DFT results

With r²SCAN ΔSCF on r²SCAN+rVV10 geometries, we obtain for a C atom (in C5H8InO3; bonded to 3 H and C; one of 2 alike) of the adsorbed product of the step O-In(acac)2* + H2O → O-In(OH)(acac)* + Hacac (earlier: In(acac)3 binds at O-H and loses acac as Hacac) on a-InGaZnO4 with OH coverage of 6.9 nm⁻² (coverage = 0.86/nm2) (remark: not checked against measurements; one small patch, and a learned potential made the glass; the surface is metastable, as it has a lower form; the product may have lower forms) a core-level C 1s binding-energy shift (relative to C bonded to 3 H and C in gaseous In(acac)3) of -0.72 eV, an initial-state part of the C 1s shift (relative to C bonded to 3 H and C in gaseous In(acac)3) of 0.09 eV and a final-state (screening) part of the C 1s shift (relative to C bonded to 3 H and C in gaseous In(acac)3) of -0.81 eV.

Calculations on the polar Pca2₁ phase of Hf0.5Zr0.5O2 with 6.25 cat.% Ge ((001) film, εxx = εyy = -1%, single SQS cell (Hf15Zr15Ge2O64)) with r²SCAN+rVV10 (remark: not checked against measurements) yield a unit-cell edge length a of 5.225 Å, a unit-cell edge b of 4.968 Å and a unit-cell edge c of 5.081 Å.

With DFT (r2SCAN), we obtain for a freestanding NW (wire axis ∥ [110], D = 0.95 nm) of cubic PtAl (P213) (wire stoichiometry Al17Pt17, 34 atoms in the 1D unit cell) (remark: this method missed its lab check on elements' work functions; partly reconstructed from the ideal cut) a work function of 4.46 eV.

Calculations on a vacancy of Al next to interstitial H in wurtzite AlN (P63mc) (charge +1, spin 3/2, about Cs symmetry, nucleus: Al with 4 N at 1.87 to 1.89 Å, 1.89 Å from the atom with the most spin) with r²SCAN on HSE06 geometries (remark: a state with opposed spins is lower; the ground state is unsure) yield a ²⁷Al quadrupolar coupling constant of 4.04 MHz and an atomic spin population (Voronoi partitioning) of -0.003 electrons.

With scalar-relativistic PBE0, we obtain for an isolated pair of neutral Cu and Pd atoms (lowest electronic state found, classical scattering by the repulsive part of the potential, by centre-of-mass energy) (remark: not checked against measurements) a momentum-transfer cross section at 100 eV of 4.10 Å², a momentum-transfer cross section at 300 eV of 2.58 Å², a momentum-transfer cross section at 1000 eV of 1.42 Å² and a momentum-transfer cross section at 3000 eV of 0.780 Å².

With harmonic transition-state theory on optB88-vdW//rev-vdW-DF2, we obtain for the reaction Rh(acac)3* → Rh(acac)2* + acac* on Si-terminated MnP-type RhSi(011) (axes b < a < c) precovered with 2.5 N(CH3)2 per nm² (1.58 nm² cell, acac: acetylacetonate) (remark: the same calculation in rev-vdW-DF2 missed its lab check on clean surfaces' barriers; a lower path may have been missed; may be too fast, as any rise to the separated fragments isn't counted) a log10 of the forward rate constant in s⁻¹ at 200 °C of -1.9, a log10 of the forward rate constant in s⁻¹ at 300 °C of 0.2 and a log10 of the forward rate constant in s⁻¹ at 400 °C of 1.7.

Calculations on a substrate-free (100) film of beta-Ga2O3 (C2/m) made up of 6 cationic layers (indexed on a 12.2 × 3.0 × 5.8 Å cell, 2×1 cell, with 2 × (O replaced by NH) on each face per 35 Å² cell) with r²SCAN+rVV10 (remark: not checked against measurements) yield a mean cation–NH bond distance for 3-fold coordinated NH at the surface of 2.00 Å, an average Bader charge on surface NH groups coordinated to 3 metal atoms of -1.05 e, an avg. bond length of surface O (CN = 3) of 1.95 Å and an average q_Bader of surface O bound to 3 cations of -1.31 e.

Calculations on Si(nPr)(OMe)3 adsorbed on TiN(111), with a full layer of O in the places of the next N (molecularly adsorbed at 0.68 per nm²) with r²SCAN+rVV10 (remark: an idealized termination; a bond of the surface opens) yield a shortest bond from adsorbate O to surface Ti of 2.16 Å, a largest adsorption-induced change in Si-O bond length of 0.037 Å, a largest adsorption-induced change in C-O bond length of 0.031 Å and a largest adsorption-induced change in Si-C bond length of -0.021 Å.